Calculated properties

compound	symmetry	method	result
orthorhombic AlNiFe2	Immm	r2SCAN meta-GGA	average partial charge on iron by Bader partitioning -0.19 e; average partial charge on nickel by Bader partitioning -1.23 e; average partial charge on aluminum by Bader partitioning 1.61 e
SrAg3Zn	P63/mmc	r2SCAN meta-GGA	average partial charge on strontium by Bader partitioning 1.41 e; average partial charge on silver by Bader partitioning -0.52 e; average partial charge on zinc by Bader partitioning 0.15 e
CsZnCmS3	Cmcm	r²SCAN+rVV10	average partial charge on cesium by Bader partitioning 0.83 e; average partial charge on zinc by Bader partitioning 0.86 e; ⟨q_Bader⟩(Cm) 1.84 e; average partial charge on sulfur by Bader partitioning -1.18 e
orthorhombic GaAuNbTi	Pmmm	r2SCAN meta-GGA	average partial charge on titanium by Bader partitioning 1.28 e; average partial charge on niobium by Bader partitioning 0.61 e; average partial charge on gold by Bader partitioning -1.54 e; average partial charge on gallium by Bader partitioning -0.35 e
tetragonal IrNi2ScB	P4/mmm	r2SCAN meta-GGA	average partial charge on scandium by Bader partitioning 1.69 e; average partial charge on nickel by Bader partitioning -0.17 e; average partial charge on iridium by Bader partitioning -1.10 e; average partial charge on boron by Bader partitioning -0.25 e
La3NiSn3Ge2	P-62m	r2SCAN meta-GGA	average partial charge on lanthanum by Bader partitioning 1.39 e; average partial charge on nickel by Bader partitioning -0.54 e; average partial charge on tin by Bader partitioning -0.41 e; average partial charge on germanium by Bader partitioning -1.20 e
rhombohedral AlCuPtBa	R3m	r2SCAN meta-GGA	average partial charge on barium by Bader partitioning 1.25 e; average partial charge on platinum by Bader partitioning -2.31 e; average partial charge on copper by Bader partitioning -0.54 e; average partial charge on aluminum by Bader partitioning 1.59 e
hexagonal SnRhZr	P-62m	r2SCAN meta-GGA	average partial charge on zirconium by Bader partitioning 1.63 e; average partial charge on rhodium by Bader partitioning -1.50 e; average partial charge on tin by Bader partitioning -0.12 e